Computed values

According to GGA-PBEsol, triclinic Zn2SnPbPBi2Sb (P1, triclinic) (2 + 2 superlattice) has an average distance from Pb to its 4 nearest neighbors of 2.887 Å.